diamond cubic Si in Fd-3m, Sn on Si's site next to interstitial Li, charge +1, C2v symmetry | PBEsol at r2SCAN's lattice | average Li–Si bond length (4 bonds of the defect Li, 64-site supercell, single k-point) 2.461 Å